Calculated properties

When chalcopyrite ZnSiSb₂ (temperature: 300, bands: hse06, carriers: electrons, doping: 19) is calculated with phonons at Γ and the response to a field (r2SCAN), the static dielectric constant used in AMSET is 15.2 and the effective polar optical phonon energy is 26 meV.